A defect pair of a boron antisite on the nitrogen site and a boron antisite on the nitrogen site (B_N–B_N) in h-boron nitride in P6₃/mmc (at the measured lattice, charge -1, spin 1/2, about Cs symmetry, nucleus: B with 4 B at 1.56 to 1.82 Å, part of the defect and with the most spin, mean of 2 alike) was studied in HSE06 hybrid DFT (remark: in a test radical the isotropic part was over 25% off the all-electron value), where its isotropic ¹¹B hyperfine coupling constant equals -5.52 MHz and its axial part b of the boron-11 hyperfine tensor (where A∥ = a + 2b) equals 12.8 MHz.